compound	symmetry	case	experiment	method	remark	result
InGa3Sb4	R3m	(11-20) surface, 11.2 Å film	bulk Ga0.75In0.25Sb (alloy, F-43m): band gap = 0.5 eV (polycrystal, 300 K, electrical and optical)	PBE0	-	theoretical minimum direct energy gap 1.613 eV
CsRb₂TaO₈	I-42m, No. 121	-	-	MACE-MPA-0 (machine-learned potential)	-	Debye temperature (elastic) 243.2 K
SnSb₂Te₄	-	nanosheet	-	DFT-PBE	-	electron affinity 4.33 eV
B2CSe	R3m	sheet, 3 layers	-	DFT-PBE	doubtful: the gap is so narrow that the bands may be inverted	harmonic mean of the directional hole effective masses 0.252 mₑ
HgInGaTe4	I-4	-	-	WC	-	harmonic mean of the directional hole effective masses 0.108 mₑ; G_VRH 16.42 GPa; Young's modulus (Voigt–Reuss–Hill average) 41.82 GPa; highest Γ-point phonon frequency of the simulation cell 219.9 cm⁻¹; Poisson's ratio νH in the Hill approximation 0.273; aggregate compressional wave velocity VP 2.852 km s⁻¹
α-germanium selenide	-	nanosheet, N = 2 layers	-	rev-vdW-DF2	-	⟨dNN⟩ 2.552 Å; thickness d from the bottommost to the topmost atom 8.124 Å; average layer-to-layer distance 5.543 Å
Ga4AlP5	I-4	(100) surface, 4.4 Å film	-	DFT-PBE	-	WF 4.32 eV
MgSiO₃ (magnesium metasilicate)	C2/m, No. 12	(100) face, 12.3 Å thick film	-	rigid-ion Morse (force field)	-	surface energy per unit area 0.89 J/m2
AlBAsSb	R3m	neutral H interstitial, 28-atom cell, from the pure elements	-	vdW-DF-C09	doubtful: it includes the strain energy of another functional's geometry	formation enthalpy 0.88 eV
ordered Ge₀.₅Si₀.₅O₂(100) surface	P2₁, No. 4	13.2 Å thick film	-	PBE+D3(BJ)	doubtful: it includes the strain energy of another functional's geometry	surface energy per unit area 1.39 J/m2
HfO2	-	(100) film, about 12 Å thick, with S for the outermost O	-	WC	-	electron affinity 5.18 eV
In₄N₃BrCl₂	Cm, No. 8	-	-	MACE-MPA-0 (machine-learned potential)	doubtful: it relaxed to a cell whose proportions differ from the given one's by over 8%	bulk modulus B 27 GPa